DFT results

Calculations on a (0 0 1)-oriented surface of SrV4O8 (C2/m) (top layer half a plane of Sr, then 4 O) with r²SCAN yield a direction-averaged surface stress (tensile positive) of 0.0 N/m.
With r²SCAN, we obtain for a (10-11)-oriented surface of Cu2MnTi3S8 (R-3m) (top layer half a plane of Ti, then Cu) a direction-averaged surface stress (tensile positive) of -0.8 N/m.
With r²SCAN, we obtain for a (1 0 0)-oriented surface of La2MgPd2 (P4/mbm) (top layer half a plane of Mg, then Pd) a direction-averaged surface stress (tensile positive) of 0.5 N/m.
Calculations on a (1 0 0)-oriented surface of Mn3Sn2 (Pnma) (top layer 2 Mn, then MnSn) with r²SCAN yield a direction-averaged surface stress (tensile positive) of 0.1 N/m.
With r²SCAN, we obtain for a (1 0 0)-oriented surface of Ca4Ni3(CN)2C (C2/m) (top layer Ca, then N) a direction-averaged surface stress (tensile positive) of -0.3 N/m.
With r²SCAN, we obtain for the (010) surface of Ca2YGa8 (Immm) (ending in Ca2YGa8 over Ca2YGa8) a direction-averaged surface stress (tensile positive) of -0.4 N/m.
With r2SCAN+rVV10, we obtain for a (0 0 1)-oriented surface of Zn(TFSI)2 (P2_1/c) (top layer F (out of NOF), then F, CF, NO (out of NOF), S, OF, S, O, C, O, ZnF4, O, C, O, S, OF, S and NOF) a direction-averaged surface stress (tensile positive) of 0.0 N/m.
With r2SCAN+rVV10, we obtain for a (1 1 0)-oriented surface of Ba6Bi3O (Cmc2_1) (top layer Ba, then Bi and Ba) a direction-averaged surface stress (tensile positive) of 0.2 N/m.
Calculations on a (0 1 0)-oriented surface of Pt5Ga3 (Cmmm) (top layer half a plane of Pt, then Ga) with r²SCAN yield a direction-averaged surface stress (tensile positive) of 2.9 N/m.
Calculations on a (0 0 1)-oriented surface of La3Ta2N5S2 (I4/mmm) (top layer S, then La) with r²SCAN yield a direction-averaged surface stress (tensile positive) of 1.3 N/m.
Calculations on the (100) surface of PaP2 (P4/nmm) (ending in PaP2 over PaP2) with r²SCAN yield a direction-averaged surface stress (tensile positive) of 0.8 N/m.
With r²SCAN, we obtain for the (101) surface of BiZr2O2 (I4/mmm) (ending in half a plane of Bi over O) a direction-averaged surface stress (tensile positive) of 2.1 N/m.
Calculations on a (1 1 0)-oriented surface of Ca6TaO8 (Fm-3m) (top layer half a plane of Ca, then 2 O) with r²SCAN yield a direction-averaged surface stress (tensile positive) of 0.0 N/m.
With r²SCAN, we obtain for the (103) surface of LiYbO2 (I41/amd) (ending in Li over O and O) a direction-averaged surface stress (tensile positive) of 0.4 N/m.
With r²SCAN, we obtain for a (1 0 3)-oriented surface of Y3Au2In (P4/mmm) (top layer Y, then YAu2In) a direction-averaged surface stress (tensile positive) of 1.5 N/m.
Calculations on a (1 -1 0)-oriented surface of Bi6RuO12 (P-1) (top layer Bi, then O) with r²SCAN yield a direction-averaged surface stress (tensile positive) of 0.4 N/m.
Calculations on a (0 0 1)-oriented surface of CaSn(AsO4)2 (C2/m) (top layer half a plane of Ca, then O) with r²SCAN yield a direction-averaged surface stress (tensile positive) of -0.2 N/m.
Calculations on a (0001)-oriented surface of LiYGa4 (P-6m2) (top layer half a plane of Li, then Ga) with r²SCAN yield a direction-averaged surface stress (tensile positive) of 0.9 N/m.
Calculations on a (0 1 0)-oriented surface of Sr2Fe3O3Se2 (Pbam) (top layer Se, then Sr) with r²SCAN yield a direction-averaged surface stress (tensile positive) of 0.7 N/m.
Calculations on the (110) surface of Ca5Rh2 (C2/c) (ending in Ca over Rh) with r²SCAN yield a direction-averaged surface stress (tensile positive) of 0.0 N/m.
Calculations on a (1 0 2)-oriented surface of Dion–Jacobson RbNdTa2O7 (P4/mmm) (top layer half a plane of O, then O and O) with r²SCAN (remark: 4f levels left out) yield a direction-averaged surface stress (tensile positive) of 1.7 N/m.
Calculations on a (1 0 0)-oriented surface of Ta6Co16Si7 (Fm-3m) (top layer half a plane of Si, then Ta) with r²SCAN yield a direction-averaged surface stress (tensile positive) of 2.2 N/m.
Calculations on a (1 1 2)-oriented surface of La2RuIr3P4 (P-4m2) (top layer Ir, then P) with r²SCAN yield a direction-averaged surface stress (tensile positive) of 1.7 N/m.
Calculations on a (01-12)-oriented surface of NaSr3SbO6 (R-3c) (top layer half a plane of NaSr, then O) with r²SCAN yield a direction-averaged surface stress (tensile positive) of 0.5 N/m.